DFT results

At the r2SCAN+rVV10//rev-vdW-DF2 level, SiHBr3 on W(110) (remark: the same calculation in rev-vdW-DF2 missed its lab check on binding energies; some starts fell apart, so it may be short-lived) shows a Gibbs free energy change on adsorption (harmonic) at 200 °C and 10 Pa of 0.21 eV, a Gibbs free energy change on adsorption (harmonic) at 300 °C and 10 Pa of 0.46 eV and a Gibbs free energy change on adsorption (harmonic) at 400 °C and 10 Pa of 0.71 eV.